Task: estimate the r2SCAN+rVV10 result for a single Fe adatom at a B step (with a triangular microfacet) of Ir(111) (remark: this method missed its lab check on barriers).
Answer: hopping barrier on the upper terrace 0.260 eV, hopping barrier along the step's foot 0.630 eV, barrier for descending the step by a hop, from its upper edge 0.523 eV, Ehrlich-Schwoebel barrier by a hop (descent saddle less terrace saddle) 0.320 eV, barrier for descending the step by exchange, from its upper edge 0.775 eV and Ehrlich-Schwoebel barrier by exchange (descent saddle less terrace saddle) 0.573 eV